Simulation summary

formula, space group, system, functional, result
As₂Te, "P3̄m1, No. 164", -, r²SCAN+D4, bulk modulus K 38 GPa
Y₄GeSi₃O₁₄, "Pm, No. 6", -, DD-r²SCANH with spin-orbit coupling, theoretical bandgap energy 8.3 eV
Tl₄Pd₂Li₃, "P3̄m1, No. 164", -, "r²SCAN, at 300 K with vibrations", "mean atomic volume at T = 300 K (r²SCAN, lattice vibrations included) 19.59 Å³/atom"
VGa₂Cu₃O₆, "Cmcm, No. 63", -, r²SCAN+U, maximum phonon frequency ω_max at the Gamma point (no NAC) 759 cm⁻¹; strongest IR peak intensity normalized to the sum of all IR intensities 30 %; integrated intensity of the strongest infrared band 1986 km/mol per formula unit; volume-normalised total infrared band strength 50.01 km/mol per Å³; frequency of the most intense IR-active mode 413 cm⁻¹
Mg₃N₂, "Pbcn, No. 60", -, DD-r²SCANH, "smallest vertical gap relative to the band gap E_g, both from DD-r2SCANH 0.00 eV"
GaNi₃TeSe, "P6₃mc, No. 186", -, r²SCAN, mean atomic volume 18 Å³/atom
chalcopyrite BeSiAs₂, "I4̄2d, No. 122", -, HSE06, "theoretical smallest direct band-gap energy E_g,dir 1.66 eV"
AlMgSiP₃, "C222, No. 21", temperature: 300, r²SCAN, "phonon thermal conductivity κ_ph in the direction where it is highest, from the Boltzmann equation with r2SCAN at 300 K 39.43 W/mK; isotopically pure average lattice thermal conductivity at 300 K (r2SCAN, BTE) 35.39 W/mK; fractional four-phonon contribution to the inverse lifetime of heat-carrying phonons at 300 K from Boltzmann transport theory at the r2SCAN level 6.6 %; MFP below which phonons contribute 50% of κ_lat at 300 K (r²SCAN, BTE) 202.0 nm; BTE-calculated LTC along the a axis at 300 K using r2SCAN 30.69 W/mK; phonon thermal conductivity along b at 300 K from r²SCAN Boltzmann transport calculations 39.43 W/mK"
WSeS, "P6̄m2, No. 187", -, r²SCAN+rVV10, ρ 8.43 g/cm3; energy relative to competing phases 14 meV/atom; E_coh 5.46 eV per atom
Ti₃P₂Se, "P6₃/mmc, No. 194", -, r²SCAN, mean atomic volume 16 Å³/atom
CdGa4ON4, R3m, no spin, r²SCAN, ρ 6.40 g/cm3; E_coh 4.16 eV per atom
Be₃Mn(211) surface, "Pm3̄m, No. 221", -, PBEsol, WF 4.7 eV
stannite ZnAg₂GeS₄, -, -, DD-r²SCANH with spin-orbit coupling, "smallest vertical gap relative to the band gap E_g, both from DD-r2SCANH 0.00 eV"
ScInN2, P-6m2, -, r²SCAN, mean atomic volume 14 Å³/atom
TiHf₇Ba₈O₂₄, "Pm3̄m, No. 221", -, r²SCAN, mean atomic volume 14 Å³/atom
BeCu₂O₂, "I4/mmm, No. 139", -, r²SCAN+U, bulk modulus K 106 GPa